Ge, complex of a substitutional Ga atom and a substitutional Sb atom, experimental lattice constants, q = 0
functional: r2SCAN
average net Bader charge of 3 germanium atoms at a distance of 3.0 Å from the defect centre: -0.09 e
average net Bader charge of 3 germanium atoms at a distance of 3.3 Å from the defect centre: -0.01 e
average net Bader charge of 5 germanium atoms at a distance of 4.2 Å from the defect centre: 0.00 e
average net Bader charge of 3 germanium atoms at a distance of 5.0 Å from the defect centre: 0.00 e